Simulation summary

## Cs6K3GaSb4 in P63/mmc
r2SCAN+rVV10 results
mean Bader effective charge QB of Cs: 0.66 e
mean Bader effective charge QB of K: 0.72 e
mean Bader effective charge QB of Ga: 0.10 e
mean Bader effective charge QB of Sb: -1.55 e

## Ga3PdMg4 in P4/mmm
DFT (r2SCAN) results
mean Bader effective charge QB of Mg: 1.57 e
mean Bader effective charge QB of Pd: -1.98 e
mean Bader effective charge QB of Ga: -1.43 e